The reaction Ru(EtCp)2 → Ru(EtCp)* + EtCp* (Ru(EtCp)2 = bis(ethylcyclopentadienyl)ruthenium) on clean Cu(100) surface (1.01 nm² supercell, gas pressure 10 Pa) was studied in transition-state theory on optB88-vdW//r²SCAN+rVV10 (remark: r2SCAN+rVV10 missed its lab check on sticking probabilities; crowded by its periodic images; with estimated vibrations), where its log10 of the net rate per site in s⁻¹, ignoring competing reactions (150 °C) equals -10.4, its log10 of the net rate per site in s⁻¹, ignoring competing reactions (250 °C) equals -8.6, its log10 of the net rate per site in s⁻¹, ignoring competing reactions (350 °C) equals -7.3 and its log10 of the net rate per site in s⁻¹, ignoring competing reactions (450 °C) equals -6.3. The reaction O-H* + InMe3 → O-InMe2* + CH4 (InMe3 = trimethylindium) at a full inhibitor layer of (dimethylamino)trimethylsilane (bound by SiMe3(NMe2) + H* → SiC3H9* + C2H7N; 2.5 per nm²) on a-HfO2 (6.7 OH/nm²) (1.19 nm² supercell, gas pressure 10 Pa) was studied in transition-state theory on HSE06-D3(BJ)//r²SCAN+rVV10 (remark: not checked against measurements; one patch of a glass that a learned potential made; with estimated vibrations), where its log10 of the net rate per site in s⁻¹, ignoring competing reactions (150 °C) equals -1.1, its log10 of the net rate per site in s⁻¹, ignoring competing reactions (250 °C) equals -1.6 and its log10 of the net rate per site in s⁻¹, ignoring competing reactions (350 °C) equals -2.0. The reaction O-[C3H9Si]* + ZrCp(NMe2)3 → O-Zr(C5H5)(NMe2)2* + [C3H9Si]NMe2 (ZrCp(NMe2)3 = (cyclopentadienyl)tris(dimethylamido)zirconium) at a full inhibitor layer of (dimethylamino)trimethylsilane (bound by SiMe3(NMe2) + H* → SiC3H9* + C2H7N; 2.8 per nm²), less one molecule per cell, on a-SiO2 (4.1 OH/nm²) (1.45 nm² supercell, gas pressure 10 Pa) was studied in transition-state theory on HSE06-D3(BJ)//r²SCAN+rVV10 (remark: not checked against measurements; a higher saddle may lie on the way; a spectator ligand has slipped on or left its metal; from a constrained structure, not a true saddle; one patch of a glass that a learned potential made; the slab has a lower form; with estimated vibrations), where its log10 of the net rate per site in s⁻¹, ignoring competing reactions (150 °C) equals -29.9, its log10 of the net rate per site in s⁻¹, ignoring competing reactions (250 °C) equals -24.8 and its log10 of the net rate per site in s⁻¹, ignoring competing reactions (350 °C) equals -21.4. The reaction Ru(cymene)(chd·H)* + H2 → RuH(cymene)* + chd·H2 on β-Si3N4(0001) with 6.0 OH and 6.0 NH per nm², carrying the product of O-H* + Ru(cymene)(chd) → O-Ru(cymene)(chd·H)* (1.50 nm² cell, gas at 10 Pa) was studied in transition-state theory on r²SCAN+rVV10 (remark: not checked against measurements; a lower path may exist; the saddle may be that of another motion; the slab has a lower form), where its log10 of the net rate per site in s⁻¹, ignoring competing reactions (150 °C) equals -2.5, its log10 of the net rate per site in s⁻¹, ignoring competing reactions (250 °C) equals -1.0, its log10 of the net rate per site in s⁻¹, ignoring competing reactions (350 °C) equals 0.0 and its log10 of the net rate per site in s⁻¹, ignoring competing reactions (450 °C) equals 0.7. The reaction C2H3O2* → C2H3O* + O* at a full inhibitor layer of acetic acid (bound by AcOH → C2H3O2* + ½ H2; 7.6 per nm²) on clean Ru(0001) surface (surface cell area 1.57 nm²) was studied in transition-state theory on r²SCAN+rVV10 (remark: this method missed its lab check on layers' densities and losses; faster ways of decomposing weren't searched; other bonds change too; the product can fall back, so it assumes a further step that takes 1 s; the products may lie far above their lowest places; with estimated vibrations), where its log10 of the net rate per site in s⁻¹, ignoring competing reactions (150 °C) equals -23.6, its log10 of the net rate per site in s⁻¹, ignoring competing reactions (250 °C) equals -19.1, its log10 of the net rate per site in s⁻¹, ignoring competing reactions (350 °C) equals -16.1 and its log10 of the net rate per site in s⁻¹, ignoring competing reactions (450 °C) equals -13.9. The reaction Ru(tmm)(CO)3 → Ru(tmm)(CO)2* + CO* (Ru(tmm)(CO)3 = tricarbonyl(trimethylenemethane)ruthenium) at a full inhibitor layer of butanethiol (bound by BuSH → C4H9S* + ½ H2; 6.1 per nm²) on bare W(110) (1.48 nm² cell, gas at 10 Pa) was studied in transition-state theory on optB88-vdW//r²SCAN+rVV10 (remark: not checked against measurements; from a constrained structure, not a true saddle; the final products' energy is unknown; the inhibitors move aside, over an unknown barrier; the top may be a constrained point on the way into the layer; with estimated vibrations), where its log10 of the net rate per site in s⁻¹, ignoring competing reactions (150 °C) equals -72.3, its log10 of the net rate per site in s⁻¹, ignoring competing reactions (250 °C) equals -59.1 and its log10 of the net rate per site in s⁻¹, ignoring competing reactions (350 °C) equals -50.1. Within transition-state theory on HSE06-D3(BJ)//r²SCAN+rVV10, the reaction [C4H9S]* + Ru(tmm)(CO)3 → [C4H9S]Ru(tmm)(CO)2* + CO (Ru(tmm)(CO)3 = tricarbonyl(trimethylenemethane)ruthenium) at a full inhibitor layer of butanethiol (bound by BuSH + OH* → C4H9S* + H2O; 4.1 per nm²) on amorphous MoO3 with 4.1 OH per nm² (a model of molybdenum's native oxide) (1.46 nm² cell, gas at 10 Pa) (remark: not checked against measurements; from a constrained structure, not a true saddle; its electronic state is in doubt; one patch of a glass that a learned potential made; with estimated vibrations) is found to have a log10 of the net rate per site in s⁻¹, ignoring competing reactions (150 °C) of -23.7, a log10 of the net rate per site in s⁻¹, ignoring competing reactions (250 °C) of -19.1 and a log10 of the net rate per site in s⁻¹, ignoring competing reactions (350 °C) of -16.0. The reaction [C2H4S2]H* + Ru(EtCp)2 → [C2H4S2]Ru(EtCp)* + EtCpH (Ru(EtCp)2 = bis(ethylcyclopentadienyl)ruthenium) at a full inhibitor layer of 1,2-ethanedithiol (bound by ethanedithiol → C2H5S2* + ½ H2; 3.4 per nm²) on TiN(100) (clean surface) (1.78 nm² supercell, gas pressure 10 Pa) was studied in transition-state theory on r²SCAN+rVV10 (remark: not checked against measurements; an unconfirmed saddle; other bonds change too; the reference layer relaxed to a lower form; with estimated vibrations), where its log10 of the net rate per site in s⁻¹, ignoring competing reactions (150 °C) equals -20.4, its log10 of the net rate per site in s⁻¹, ignoring competing reactions (250 °C) equals -16.7 and its log10 of the net rate per site in s⁻¹, ignoring competing reactions (350 °C) equals -14.1. The reaction O-H* + Mo(MeCp)(CO)2(NO) → O-Mo(CO)2(NO)* + MeCpH (Mo(MeCp)(CO)2(NO) = dicarbonyl(methylcyclopentadienyl)(nitrosyl)molybdenum) on amorphous WO3 slab with a surface OH density of 4.1 per nm², modeling the native oxide on tungsten (1.46 nm² supercell, gas pressure 10 Pa) was studied in transition-state theory on HSE06-D3(BJ)//r²SCAN+rVV10 (remark: r2SCAN+rVV10 missed its lab check on sticking probabilities; a lower path may exist; one patch of a glass that a learned potential made), where its log10 of the net rate per site in s⁻¹, ignoring competing reactions (150 °C) equals -0.2, its log10 of the net rate per site in s⁻¹, ignoring competing reactions (250 °C) equals -0.4, its log10 of the net rate per site in s⁻¹, ignoring competing reactions (350 °C) equals -0.6 and its log10 of the net rate per site in s⁻¹, ignoring competing reactions (450 °C) equals -0.7. The reaction Ru(cymene)(chd·H)* + H2 → RuH(cymene)* + chd·H2 on Si(100)-(2×1), with one H on each dimer atom, carrying the product of Si-H* + Ru(cymene)(chd) → Si-Ru(cymene)(chd·H)* (1.18 nm² supercell, gas pressure 10 Pa) was studied in transition-state theory on rev-vdW-DF2//r²SCAN+rVV10 (remark: not checked against measurements; a lower path may exist; the precursor's own reaction is doubtful; the saddle may be that of another motion), where its log10 of the net rate per site in s⁻¹, ignoring competing reactions (150 °C) equals -6.9, its log10 of the net rate per site in s⁻¹, ignoring competing reactions (250 °C) equals -4.6, its log10 of the net rate per site in s⁻¹, ignoring competing reactions (350 °C) equals -3.0 and its log10 of the net rate per site in s⁻¹, ignoring competing reactions (450 °C) equals -1.9.